| crystal | symmetry | case | functional | remark | result |
|---|---|---|---|---|---|
| hcp silver | - | Nb substitutional, 1 in every 36 substituted | DFT-PBEsol | doubtful | density of states within about 0.4 eV of the Fermi level 0.387 states/eV per atom |
| Ge2NiYZn | I-4m2, #119 | Hf atom occupying an Y lattice site, 1 in every 5 substituted | r2SCAN+SOC | - | density of states within about 0.4 eV of the Fermi level 0.229 states/eV per atom |
| Al3AuSc2 | R-3m, #166 | - | DFT-r2SCAN | - | density of states within about 0.4 eV of the Fermi level 0.662 states/eV per atom |
| Cu2Ga7Y3 | C2/m, #12 | neutral Cu vacancy, 36-atom simulation cell | DFT-HSE06 | - | density of states within about 0.4 eV of the Fermi level 0.292 states/eV per atom |
| GeSnV | P3212, #153 | - | DFT (LDA) | - | density of states within about 0.4 eV of the Fermi level 0.668 states/eV per atom; largest spin moment on one atom 0.000 μB |
| Mg4Au3In | R-3m | Mn substituting for Mg (next to 5 Au, 3 In and 6 Mg), 25% Mn | DFT-HSE06 | - | density of states within about 0.4 eV of the Fermi level 0.272 states/eV per atom; spin polarisation near the Fermi level -10.13 %; net spin moment of the cell 4.291 μB; largest spin moment on one atom 4.449 μB |
| TaIrSi | Pnma | Pb substituting for Ta, 1 in 8 | DFT-PBEsol | - | density of states within about 0.4 eV of the Fermi level 0.409 states/eV per atom |
| Cu4NiPt3 | Amm2, #38 | - | r2SCAN+rVV10 | - | density of states within about 0.4 eV of the Fermi level 0.772 states/eV per atom; spin polarisation near the Fermi level -30.72 %; largest spin moment on one atom 0.693 μB |
| Ta3PbS6 | P63/mcm | - | DFT-PBEsol | - | density of states within about 0.4 eV of the Fermi level 0.307 states/eV per atom |
| Co2Ge | P4/nmm | - | DFT-r2SCAN | - | density of states within about 0.4 eV of the Fermi level 0.785 states/eV per atom; spin polarisation near the Fermi level -55.35 %; largest spin moment on one atom 1.324 μB |
| Pt3Rh | I4/mmm, #139 | - | DFT-PBEsol | - | density of states within about 0.4 eV of the Fermi level 1.576 states/eV per atom |
| Al2IrNi2RhTi2 | P-4m2, #115 | - | r2SCAN+SOC | - | density of states within about 0.4 eV of the Fermi level 0.758 states/eV per atom |
| Co8Pt3 | C2/m, #12 | - | vdW-DF2 | - | density of states within about 0.4 eV of the Fermi level 1.235 states/eV per atom; spin polarisation near the Fermi level -51.80 %; largest spin moment on one atom 1.678 μB |
| AgAu4Nb | P4/mmm, #123 | neutral Au vacancy (next to 8 Au and 4 Nb), 24-atom simulation cell | mBEEF | - | density of states within about 0.4 eV of the Fermi level 0.509 states/eV per atom |
| RhTi2 | I4/mmm, #139 | Lu atom occupying a Rh lattice site, 1 in every 9 substituted | DFT-HSE06 | - | density of states within about 0.4 eV of the Fermi level 0.557 states/eV per atom |
| CuNi5Ag6Al4 | Fmm2 | - | DFT-PBEsol | - | density of states within about 0.4 eV of the Fermi level 0.498 states/eV per atom; shear modulus (Hill average) 44.07 GPa; Young's modulus (Hill average) 120.4 GPa; highest zone-centre vibration of the computed cell 322.5 cm⁻¹; energy of mixing from Cu3Ag3Al2 and Ni3Ag3Al2 in the Pmm2 structure -4.74 meV/atom; Poisson's ratio (Hill average) 0.366 |
| potassium hexaboride | Pm-3m, #221 | S atom occupying a B lattice site, 1 in every 24 substituted | DFT-PBEsol | - | density of states within about 0.4 eV of the Fermi level 0.116 states/eV per atom |
| niobium ditelluride | P-6m2, #187 | - | HSE06+D3(BJ) | - | density of states within about 0.4 eV of the Fermi level 0.659 states/eV per atom |
| CuInNi2 | I-4m2, #119 | neutral Ni vacancy (site 2 of 2), 32-atom simulation cell | DFT-r2SCAN | - | density of states within about 0.4 eV of the Fermi level 0.690 states/eV per atom |
| Ca2Ir2O7 | I41/amd, #141 | S atom occupying an O lattice site (next to 2 Ir), 1 in every 28 substituted | DFT-PBEsol | - | density of states within about 0.4 eV of the Fermi level 0.651 states/eV per atom |
| AlIrMo5Ru | Pmm2, #25 | neutral antisite Ru on the Ir sublattice, 32-atom simulation cell | SCAN+rVV10 | - | density of states within about 0.4 eV of the Fermi level 0.598 states/eV per atom |
| HfMn4V | F-43m, #216 | Ta atom occupying a Hf lattice site, 1 in every 4 substituted | vdW-DF2 | - | density of states within about 0.4 eV of the Fermi level 1.484 states/eV per atom; spin polarisation near the Fermi level 1.08 % |
| ordered Sn0.375Ge0.625 | Cm, #8 | - | DFT-r2SCAN | - | density of states within about 0.4 eV of the Fermi level 0.070 states/eV per atom |
| V4GaS8 | F-43m | - | r2SCAN+rVV10 | - | density of states within about 0.4 eV of the Fermi level 0.629 states/eV per atom |
| B2Rh3Y | P6/mmm, #191 | Cl atom occupying a B lattice site, 1 in every 12 substituted | vdW-DF | - | density of states within about 0.4 eV of the Fermi level 0.379 states/eV per atom |
| NiSi3Zr2 | Fmmm, #69 | Sc atom occupying a Zr lattice site (next to 2 Ni and 10 Si), 1 in every 8 substituted | OFR2 | - | density of states within about 0.4 eV of the Fermi level 0.313 states/eV per atom |
| GaMg2 | P-62m, #189 | Sn atom occupying a Mg lattice site (13-fold site), 1 in every 18 substituted | DFT-PBEsol | doubtful | density of states within about 0.4 eV of the Fermi level 0.345 states/eV per atom |
| CoFe4NiPd2 | P4/mmm, #123 | - | DFT-r2SCAN | - | density of states within about 0.4 eV of the Fermi level 0.712 states/eV per atom; spin polarisation near the Fermi level -65.15 %; largest spin moment on one atom 3.135 μB |
| RhPt3Zn4 | P4/mmm | Mg substituting for Zn, 1 in 16 | SOGGA | - | density of states within about 0.4 eV of the Fermi level 0.246 states/eV per atom |
| CN4Ti5 | I4/mmm, #139 | neutral C vacancy, 50-atom simulation cell | DFT-HSE06 | - | density of states within about 0.4 eV of the Fermi level 0.318 states/eV per atom |
| Al3CuNiPdY3 | P3, #143 | neutral interstitial Ni, 27-atom simulation cell | OFR2 | - | density of states within about 0.4 eV of the Fermi level 0.641 states/eV per atom |
| Al2COSc6 | Fm-3m, #225 | Zn atom occupying an Al lattice site, 1 in every 8 substituted | DFT-PBEsol | - | density of states within about 0.4 eV of the Fermi level 0.435 states/eV per atom |